tetragonal PtTi4Al5 (space group P4/m, No. 83)
functional: DFT-HSE06
density of states N(E) averaged over approximately E_F ± 0.2 eV: 0.355 states/eV per atom

tetragonal LaZn3Al (space group I4mm, No. 107), +0.8% uniaxial strain along [110]
functional: DFT-PBEsol
density of states N(E) averaged over approximately E_F ± 0.2 eV: 0.441 states/eV per atom
total energy per atom referenced to zero strain: 0.322 meV atom⁻¹
uniaxial normal stress (compression negative): 0.753 GPa

rocksalt InP, +2.4% uniaxial strain along [110], other dimensions held
functional: DFT-r2SCAN
density of states N(E) averaged over approximately E_F ± 0.2 eV: 0.522 states/eV per atom
average band velocity magnitude at E_F: 6.814 10⁵ m/s
total energy per atom referenced to zero strain: 5.373 meV atom⁻¹
uniaxial normal stress (compression negative): 3.261 GPa

tetragonal Cu2CoAl4 (space group P4/mmm, No. 123)
functional: PBEsol+SOC
density of states N(E) averaged over approximately E_F ± 0.2 eV: 0.413 states/eV per atom

orthorhombic In2Se (space group Fmm2, No. 42)
functional: DFT-HSE06
density of states N(E) averaged over approximately E_F ± 0.2 eV: 0.200 states/eV per atom
average band velocity magnitude at E_F: 7.867 10⁵ m/s

tetragonal MnAc2O4 (space group I4/mmm, No. 139)
functional: r2SCAN+SOC
density of states N(E) averaged over approximately E_F ± 0.2 eV: 0.136 states/eV per atom
highest spin moment of any atom: 4.170 Bohr magnetons
largest magnitude of the atomic orbital moment μ_L: 0.002 Bohr magnetons

tetragonal VNi3Se4 (space group P-42m, No. 111)
functional: HSEsol
density of states N(E) averaged over approximately E_F ± 0.2 eV: 0.686 states/eV per atom

cubic CaLaIn4 (space group F-43m, No. 216)
functional: PBEsol+D3(BJ)
density of states N(E) averaged over approximately E_F ± 0.2 eV: 0.696 states/eV per atom

orthorhombic AlMoN2 (space group Pmma, No. 51)
functional: DFT-r2SCAN
density of states N(E) averaged over approximately E_F ± 0.2 eV: 0.375 states/eV per atom

A15 Cr3Ir
functional: WC
remark: doubtful: the average over energy may be far from the value at the Fermi level itself, and can even change the other way
density of states N(E) averaged over approximately E_F ± 0.2 eV: 1.478 states/eV per atom

monoclinic ordered Cs0.5Rb1.5CuSn (space group Pm, No. 6)
functional: N12
density of states N(E) averaged over approximately E_F ± 0.2 eV: 0.718 states/eV per atom

rhombohedral VS2 (space group R-3m, No. 166)
functional: MS0
remark: not the ground state; doubtful
density of states N(E) averaged over approximately E_F ± 0.2 eV: 0.705 states/eV per atom
average band velocity magnitude at E_F: 3.167 10⁵ m/s